* Zr2Ta2WC5 [C2/m, no. 12]: rev-vdW-DF2 density of states within about 0.4 eV of the Fermi level 0.283 states/eV per atom
* Ca2Ni3ZnSi4 [C222, no. 21], platinum at the nickel position (PtNi) (4-fold site), 1 in 9: mTASK density of states within about 0.4 eV of the Fermi level 0.369 states/eV per atom
* BaRh2SnAs [I4mm, no. 107]: r2SCAN+SOC density of states within about 0.4 eV of the Fermi level 0.470 states/eV per atom
* Y2IrPdC [P4/mmm], neutral Ir vacancy, 40-atom cell: r²SCAN density of states within about 0.4 eV of the Fermi level 0.392 states/eV per atom
* BaSc2S3 [P-3m1, no. 164]: optB88-vdW density of states within about 0.4 eV of the Fermi level 0.479 states/eV per atom
* Y10In3Te3 [P-62m]: HSE density of states within about 0.4 eV of the Fermi level 0.570 states/eV per atom
* elpasolite Rb2KNiF6, cesium at the rubidium position (CsRb), 1 in 8: GGA-PBEsol density of states within about 0.4 eV of the Fermi level 0.282 states/eV per atom, spin polarisation near the Fermi level 96.20 %, net spin moment of the cell 4 μB, largest spin moment on one atom 0.789 μB
* PdCuSn4 [Fmmm, no. 69], neutral vacant tin site (VSn), 24-atom cell: r2SCAN+D3(BJ)-ATM density of states within about 0.4 eV of the Fermi level 0.401 states/eV per atom
* Ta4WTe10 [Cm], neutral Te vacancy (site 2 of 10), 45-atom cell: mBEEF density of states within about 0.4 eV of the Fermi level 0.522 states/eV per atom
* Ba2SrCr2O8 [R3m, no. 160], neutral vacant chromium site (VCr) (site 1 of 2), 26-atom cell: r2SCAN+rVV10 density of states within about 0.4 eV of the Fermi level 0.406 states/eV per atom, spin polarisation near the Fermi level 46.26 %, net spin moment of the cell 5.614 μB, largest spin moment on one atom 0.960 μB
* CaRh2GaSi [P4/nmm, no. 129], copper at the gallium position (CuGa), 1 in 6: r2SCAN+SOC density of states within about 0.4 eV of the Fermi level 0.338 states/eV per atom
* hexagonal Fe3Sn, zinc at the iron position (ZnFe), 1 in 18: r2SCAN+rVV10 density of states within about 0.4 eV of the Fermi level 0.528 states/eV per atom, spin polarisation near the Fermi level -33.26 %, net spin moment of the cell 45.6 μB, largest spin moment on one atom 2.827 μB
* Hf3Co3Ga [Cmcm, no. 63], neutral vacant hafnium site (VHf) (6-fold site), 42-atom cell: vdW-DF2 density of states within about 0.4 eV of the Fermi level 0.834 states/eV per atom
* Ag6Al [R-3, no. 148]: HSE density of states within about 0.4 eV of the Fermi level 0.240 states/eV per atom
* Co2PtPdSi2 [P4mm, no. 99], iron at the cobalt position (FeCo), 12.5% Fe: DFT-LDA density of states within about 0.4 eV of the Fermi level 0.791 states/eV per atom, spin polarisation near the Fermi level -20.89 %, net spin moment of the cell 3.698 μB, largest spin moment on one atom 2.193 μB
* Mg4Ag3Sn [R-3m], neutral Mg-on-Sn antisite, 32-atom cell: GGA-PBEsol density of states within about 0.4 eV of the Fermi level 0.287 states/eV per atom
* W4GeSi7 [P4mm], Ga substituting for Si (site 4 of 5), 1 in 28: r²SCAN density of states within about 0.4 eV of the Fermi level 0.159 states/eV per atom
* Sc3PdO [Cmcm], S substituting for O, 1 in 6: GGA-PBEsol density of states within about 0.4 eV of the Fermi level 0.828 states/eV per atom
* WC-type MoN [P-6m2], Na substituting for Mo, 1 in 27: GGA-PBEsol density of states within about 0.4 eV of the Fermi level 0.498 states/eV per atom
* CsCl-type ruthenium aluminide, lutetium at the ruthenium position (LuRu), 1 in 16: HSE density of states within about 0.4 eV of the Fermi level 0.489 states/eV per atom
* dicobalt carbide [Pnnm, no. 58], antimony at the cobalt position (SbCo), 1 in 16: GGA-PBEsol density of states within about 0.4 eV of the Fermi level 0.835 states/eV per atom
* Zr2NiAsP [P63/mmc, no. 194]: HSEsol density of states within about 0.4 eV of the Fermi level 0.191 states/eV per atom
* Mg2Rh2Al [P4/mbm, no. 127], neutral antisite rhodium on the aluminum sublattice (RhAl), 40-atom cell: SOGGA density of states within about 0.4 eV of the Fermi level 0.359 states/eV per atom
* ZrNbCu2Si4 [P4mm, no. 99]: HSE density of states within about 0.4 eV of the Fermi level 0.162 states/eV per atom
* Y8SiTe3Se3 [R-3m, no. 166], neutral antisite selenium on the tellurium sublattice (SeTe), 30-atom cell: GGA-PBEsol density of states within about 0.4 eV of the Fermi level 0.463 states/eV per atom
* Pt4Ni3Al2 [C2/m, no. 12], gold at the platinum position (AuPt) (next to 4 Al, 4 Ni and 4 Pt), 1 in 16: vdW-DF density of states within about 0.4 eV of the Fermi level 0.989 states/eV per atom
* PtPd3Bi8 [R-3, no. 148]: GGA-PBEsol density of states within about 0.4 eV of the Fermi level 0.447 states/eV per atom
* Au2CuSn3 [Cmcm, no. 63], platinum at the gold position (PtAu), 12.5% Pt: MS-B86bl density of states within about 0.4 eV of the Fermi level 0.363 states/eV per atom
* TaIrCo4 [F-43m, no. 216], neutral vacant tantalum site (VTa), 24-atom cell: DFT-LDA density of states within about 0.4 eV of the Fermi level 1.434 states/eV per atom, spin polarisation near the Fermi level -48.07 %, net spin moment of the cell 24.1 μB, largest spin moment on one atom 1.467 μB
* Sc6Sn2O [Fm-3m, no. 225]: r²SCAN density of states within about 0.4 eV of the Fermi level 1.127 states/eV per atom
* Pd5Ag [C2/m, no. 12]: r²SCAN density of states within about 0.4 eV of the Fermi level 1.404 states/eV per atom, shear modulus (Hill average) 40.39 GPa, Young's modulus (Hill average) 112.2 GPa, Poisson's ratio (Hill average) 0.389, longitudinal speed of sound in a polycrystal 4.376 km/s, transverse speed of sound in a polycrystal 1.867 km/s
* TiPt4S3Se7 [P3m1, no. 156], iodine at the sulfur position (IS) (site 1 of 3), 1 in 9: HSE06+D3(BJ) density of states within about 0.4 eV of the Fermi level 0.236 states/eV per atom